{"formula": "clean TiN(100) versus NH2/NH-terminated amorphous Si3N4 (4.3 and 4.3 nm⁻², respectively)", "case": "initial uptake of RuO4 after the inhibitor butanethiol (100 Pa; a full layer wherever it stays), partial pressure of the precursor: 10 Pa", "xc": "transition-state theory on rev-vdW-DF2//r2SCAN+rVV10 (no better than guessing on published processes)", "remark": "this method missed its lab check on sticking probabilities; first steps on ideal surfaces, not a film's selectivity; one patch of a glass that a learned potential made; the limits are for a further step that takes 1 s or no time; the slab has a lower form; this approach missed its lab check on selectivity; uptake on TiN(100) is rough", "log₁₀ of uptake rate on TiN(100) over Si3N4 (lower limit, 350 °C)": -3.4, "upper limit of the common logarithm of the ratio of the uptake rate on the (100) surface of TiN to that on Si3N4 at 350 °C": -1.1}